1. interstitial F in an W(110)-electroded amorphous Al2O3 stack with an areal O excess of 6.2 nm⁻², 1.8 Å from the outermost atomic plane of the electrode at interface 1, 8.8×10¹³ cm⁻²: DFT (PBEsol) (remark: one site in one model) number of electrons the electrode gains from the defect, from Bader analysis -0.56, Bader charge on F -0.79 e
2. gas-phase reaction NbBr5 + H2O → NbBr4(OH) + HBr: PBE0-D3(BJ) (remark: not checked against measurements; the barrier from the reactants' complex may be much higher) apparent enthalpy barrier of the single step at 298 K, relative to infinitely separated reactants 18.6 kJ mol⁻¹, ΔS‡ (298 K, 1 bar), one step, relative to separated reactants -143 J/(mol K)
3. amorphous multicomponent oxide with In, Ga and Zn cations in a mole ratio of 10:1:1, O atom (neighbours In at 2.15 Å (which has 3 O), In at 2.17 Å (5 O), In at 2.19 Å (5 O), In at 2.37 Å (6 O); 2.45 Å from the defect) at an O vacancy (charge 0; the missing O was bonded to 3 In; nearest metals In at 1.5 Å, In at 1.9 Å, In at 2.6 Å, In at 3.0 Å and In at 3.5 Å): LAK with a full core hole on r2SCAN geometries (remark: such values missed their lab check; a learned potential made the glass) O K-edge onset energy relative to that of the same atom in the defect-free cell -0.29 eV, O K-edge XAS centroid shift vs. the same atom in the defect-free structure -0.60 eV
4. Ir_Pd in free-standing monolayer penta-PdSe2: HSE06 hybrid DFT (remark: a hybrid suits the metal reservoir poorly; not checked against measurements) formation energy when neutral (from fcc Ir and fcc Pd) 1.46 eV